Calculated properties

DFT (PBEsol) predicts that a (11-20) film of Sc2Ag2C (film thickness ~10 Å, plane indexed on the ordered lattice, Lu replacing the outermost Sc atoms) has an electron work function of 3.02 eV.